Simulation summary

With DFT (r2SCAN), we obtain for Y3MgCu4 (space group R-3m) an absorption cross section per unit volume of a small sphere in water from 400 to 700 nm of 29 μm²/μm³ and an absorption cross section per unit volume of a small sphere in water from 700 to 1350 nm of 6.6 μm²/μm³.

Calculations on AlPdYb (space group No. 62) with DFT (r2SCAN) yield an abs(CQ) for Al of 4.35 MHz and a highest Al NQR frequency of 1.30 MHz.

Calculations on C13H15F3N2OS (space group P21) with r2SCAN+rVV10 yield a ΔE(VB1–VB2) of 0.00 eV.

With r2SCAN+rVV10, we obtain for AgFr2As (space group No. 63) an effective mass of holes in the a direction of 0.64 mₑ, a hole eff. mass (c direction) of 1.9 mₑ and a hole mass along the b-axis of 2.3 mₑ.

Calculations on PaHS2 (space group No. 160) with r2SCAN+rVV10 shifted to the HSE06 gap yield a static refractive index n(0) of 2.81, an optical permittivity ε_opt of 7.90, a refractive index at 589 nm of 3.15, an optical birefringence (λ → ∞) of 0.352, a birefringence at 589 nm of 0.488 and a direct absorption edge (α = 1 μm⁻¹) of 2.68 eV.

Calculations on AlAuNb2 (space group No. 139) with DFT (r2SCAN) yield an absorption cross section per unit volume of a small sphere in water from 400 to 700 nm of 11 μm²/μm³ and an absorption cross section per unit volume of a small sphere in water from 700 to 1350 nm of 5.3 μm²/μm³.

Calculations on Ca3AgAu2 (space group Cmmm) with DFT (r2SCAN) yield an absorptive part of the interband relative permittivity at 3 eV of 5.1 and an absorptive part of the interband relative permittivity at 5 eV of 4.8.

With DFT (r2SCAN), we obtain for Zr8O2N (space group P-3m1) a worst-axis ρ0λ of 32.9 ×10⁻¹⁶ Ω m².

With DFT (r2SCAN), we obtain for Pt3Fe2Mo (space group No. 123) an unsigned on-site spin magnetic moment (Fe, w/ SOC) of 3.28 μ_B.

With DFT (r2SCAN), we obtain for Zn3MgCa3 (space group No. 12) a 3d-projected electron count per Zn site in the occupied bands of 10 and an occupied Zn 3d band center relative to the Fermi level of -7.34 eV.

With DFT (r2SCAN), we obtain for froodite (Bi2Pd) a second-order elastic constant C44 of 22.7 GPa, a second-order elastic constant C55 of 11.4 GPa, a second-order elastic constant C66 of 21.6 GPa, a second-order elastic constant C15 of -1.0 GPa, a second-order elastic constant C25 of -1.3 GPa and a second-order elastic constant C35 of -1.7 GPa.

With DFT (r2SCAN), we obtain for Zn3RuY4 (space group No. 123) an absorptive part of the interband relative permittivity at 0.5 eV of 36, an absorptive part of the interband relative permittivity at 0.75 eV of 21, an absorptive part of the interband relative permittivity at 1 eV of 23, an absorptive part of the interband relative permittivity at 1.25 eV of 14, an absorptive part of the interband relative permittivity at 1.5 eV of 17 and an absorptive part of the interband relative permittivity at 2 eV of 16.

With DFT (r2SCAN), we obtain for BiSn2In3 (space group No. 11) an unscreened Drude plasma energy of 6.34 eV, a minimum unscreened plasma energy over polarizations of 5.55 eV, an energy of the lowest plasmon mode of 12.29 eV, a quasi-static Q_LSPR (−ε1/ε2) at 633 nm of 1.1, a solar absorptivity of the opaque material of 17 % and a luminous transmittance T_lum for a 10 nm thin film of 12 %.

Calculations on Cd2Mn2O7 (space group P-1) with r2SCAN+U yield a Néel temperature of 22 K, a mean-field ordering temperature of 50 K, a Curie-Weiss temperature θCW of 24 K, a width of the magnon spectrum of 22 meV, a max. magnon speed of 2.3 km s⁻¹ and a smallest spin wave velocity of 0.63 km s⁻¹.

With DFT (r2SCAN), we obtain for Ni3Au2Ga8 (space group Cmmm) a spectral reflectance R(λ) at 450 nm of 56 %, a spectral reflectance R(λ) at 550 nm of 60 %, a spectral reflectance R(λ) at 633 nm of 64 % and a spectral reflectance R(λ) at 650 nm of 64 %.

With r2SCAN+rVV10, we obtain for GaNaTeSe (space group No. 9) an effective mass of electrons of 0.25 mₑ.

With DFT (r2SCAN), we obtain for AuSmAs2 (space group No. 62) a real permittivity ε′ at 633 nm of 12 and an ε2 at 633 nm of 20.

Calculations on ScY3Sr3S8 (space group No. 166) with DFT (r2SCAN) (remark: metallic, and in good metals electrons carry most of the heat) yield a ratio of bulk modulus to shear modulus of 1.57, a compressional wave velocity of 5.72 km s⁻¹, a shear wave velocity of 3.35 km s⁻¹, a Debye sound velocity vD of 3.72 km s⁻¹, a Debye temperature of 380 K and a minimum lattice thermal conductivity of 0.81 W/m-K.

Calculations on C9H11Cl2NO2 (space group No. 12) with r2SCAN+rVV10 yield a ΔE(VB1–VB2) of 0.00 eV.

With hybrid DFT (HSE06), we obtain for BiTl2Cs (space group No. 59) a calculated band gap of 0.00 eV.

With DFT (r2SCAN), we obtain for AlPtCe (space group No. 62) a magnetic moment of 0.37 μB per atom.

With DFT (r2SCAN), we obtain for Ni2Hf2Sb (space group No. 127) a total DOS at the Fermi energy calculated with SOC of 0.32 per eV per atom.

Calculations on CoZnRbCs5O5 (space group No. 8) with hybrid DFT (HSE06) yield a max abs(m) in Co atomic spheres of 2.40 μ_B and a max abs(m) in O atomic spheres of 0.16 μ_B.

Calculations on NiFeNb6 (space group No. 200) with DFT (r2SCAN) yield a largest magnetic moment from the spin density integrated over an atomic sphere of 2.46 μ_B.